Computed values

Task: estimate the PBE+D3(BJ) result for beta-InSe (P63/mmc) (at 0.5 GPa).
Answer: atomic volume 28.7 Å³ per atom

Task: estimate the DFT (r2SCAN) result for HfTiW4 (F-43m) (shear strain of +1.5% between the [001] and [110] directions).
Answer: theoretical band gap Eg 0.00 eV

When unstrained HfO2 (phase not stated) is measured, the band gap is 5.68 eV (approximate value).
Task: estimate the revPBE result for tetragonal hafnium oxide ((110)-plane biaxial strain: -3%, cell clamped out of plane).
Answer: theoretical band gap Eg 4.72 eV

Task: estimate the r2SCAN+rVV10 result for InGaN2 (R-3m).
Answer: K0 212 GPa

Q: What does DFT (PBE) give for a two-dimensional (2D) nanosheet of WPCl (both in-plane lattice constants changed by +1%) (remark: doubtful)?
A: The electron affinity is 5.51 eV.

Task: estimate the DFT (PBEsol) result for cesium peroxide (Immm) (+1% strain applied along the [001] axis).
Answer: electron effective mass 0.56 m_e

Q: What does vdW-DF-C09 give for SnPbO2 (Cmc21)?
A: The orientationally averaged effective hole mass (harmonic average) is 1.541 m_e.

Task: estimate the DFT (PBEsol) result for wurtzite MgTe (P63mc) (-2.4% biaxial strain in the (0001) plane).
Answer: energy difference ΔE with respect to the unstrained lattice 7.318 meV atom⁻¹ and mean biaxial stress (tension positive) -1.479 GPa

Q: What does DFT (PBEsol) give for HgCd3S2Se2 (P3m1) (+3% biaxial strain in the (0001) plane, other dimensions held)?
A: The mean NN distance is 2.616 Å, the minimum distance from Hg to its nearest neighbors is 2.593 Å and the distance from mercury to the furthest atom in its first coordination sphere is 2.627 Å.

Task: estimate the WC result for AuSn3 (I4/mmm).
Answer: near-Fermi-level density of states (DOS, window half-width ≈ 0.2 eV) 0.464 states/eV per atom

Q: What does DFT (PBE) give for SrCaNCl (R3m) ((0001)-plane biaxial strain: +3.6%, cell clamped out of plane)?
A: The ε(0) is 19.5.

Q: What does MACE-MPA-0 (machine-learned potential) give for La2ZnHfO6 (Fm-3m)?
A: The lowest zone-center optical phonon frequency (negative if imaginary) is -270.6 cm-1.